| crystal | space group | theory | formation energy per atom [eV/atom] |
|---|---|---|---|
| GaInAs2 | P-42c | r²SCAN+rVV10 | -0.38 |